Calculated properties

According to HSE06+D3(BJ), P incorporated on the S sublattice (P_S) (site 2 of 2) in Pt3S2Se2Te2 (space group P3m1, trigonal) (1-in-8 replacement) (remark: doubtful: it includes the strain energy of another functional's geometry) has a substitution energy of -0.20 eV.
According to revTPSS, TiSnSi2O8 (space group Pmmm) has a volume of 9.8 Å³ per atom.
According to vdW-DF3-opt1, BaMgAu (space group P4/nmm, tetragonal) has a density of states within about 0.2 eV of the Fermi level of 0.712 states/eV per atom.
At the optB88-vdW level, In incorporated on the Ge sublattice (In_Ge) (4-fold site) in La2Zn4SnGe3 (space group C222, orthorhombic) (1-in-9 replacement) (remark: doubtful: it includes the strain energy of another functional's geometry) shows a substitution energy of 0.05 eV.
According to r2SCAN0, S incorporated on the O sublattice (S_O) (site 3 of 4) in Ba2ZnO3 (space group C2/c, monoclinic) (1-in-12 replacement) has a calculated widest gap near the Fermi level of 5.269 eV and a calculated gap between filled and empty levels of 5.269 eV.
According to DFT (r2SCAN), a (010)-oriented InGa2P2Sb surface (space group Imm2, orthorhombic) (8.2 Å thick) has an electron affinity of 4.02 eV.
According to DFT-LDA, Se substituting for Sn in rock-salt SnTe (space group Fm-3m) (1 in 16) (remark: doubtful: it includes the strain energy of another functional's geometry) has a substitution energy of 1.34 eV.
According to DFT (PBEsol), Ba2SrCaSe4 (space group P2/m, monoclinic) has an elastic Debye temperature of 244.4 K.